At the DFT-r2SCAN level, Sc substituting for Nb in Zr4NbAu3 (space group P4/mmm) (1 in 4) shows a substitution energy of 0.32 eV.

At the DFT-r2SCAN level, a neutral Pt interstitial in Mg₁₂PtIn₃ (space group P4/mmm, no. 123) (32-atom cell) shows a density of states within about 0.4 eV of the Fermi level of 0.375 states/eV per atom.